Formula & Symmetry & Case & Functional & Result & observed \\
\hline
ZrGeSb & No. 129 & - & DFT (PBEsol) & bulk modulus B 110 GPa & - \\
In$_{3}$AuPd$_{5}$ & No. 193 & - & DFT (LDA) & bulk modulus B 169 GPa & - \\
NiAs-type vanadium phosphide & - & - & DFT (PBEsol) & mass density 5.28 g/cm³; energy relative to competing phases -42 meV per atom; electronic DOS g(E$_{F}$) 0.62 per eV per atom & density 5 g/cm³ (specific gravity) \\
Cu$_{16}$Cs$_{16}$TeSe$_{15}$ & No. 42 & - & HSEsol & computed E$_{g}$^SOC 2.49 eV; mass density 4.33 g/cm³; energy relative to competing phases 28 meV per atom & - \\
Cs2Ag2ZrTe4 & C222 & - & an optimally tuned hybrid (PBE-based, with a spin-orbit correction) & computed difference between the minimum direct gap and the fundamental gap with the optimally tuned hybrid functional 0.36 eV & - \\
In$_{3}$Sc$_{7}$N$_{2}$ (0 1 0) & No. 65 & - & DFT (r2SCAN) & specific surface energy 0.8 J m-2 & - \\
Sb$_{4}$Te$_{3}$Se$_{3}$ & No. 8 & - & optB86b-vdW & E$_{exf}$ per unit area 23.6 meV/Å² & - \\
D1a Ni$_{4}$W (1 0 1) & - & non-spin-polarized & DFT (r2SCAN) & E$_{vac}$ − E$_{F}$ 4.7 eV & - \\